Calculated properties

orthorhombic Cu$_{2}$S$_{4}$SiZn
functional: DFT (r2SCAN)
Fröhlich coupling α of the electrons: 0.35
binding of the electrons' large polaron: 13.9 meV
mass of the electrons' large polaron: 0.277 mₑ
Fröhlich coupling α of the holes: 0.70
binding of the holes' large polaron: 28.6 meV
mass of the holes' large polaron: 1.127 mₑ

KP (space group No. 19)
functional: DFT (r2SCAN)
Fröhlich coupling α of the electrons: 1.96
binding of the electrons' large polaron: 37.6 meV
mass of the electrons' large polaron: 0.957 mₑ
Fröhlich coupling α of the holes: 2.77
binding of the holes' large polaron: 54.2 meV
mass of the holes' large polaron: 2.343 mₑ